Simulation summary

PET-MAD-S 1.6 (machine-learned potential) run on rhombohedral Li4SrBi2 [R-3m] finished: average volume per atom = 24.6 A^3/atom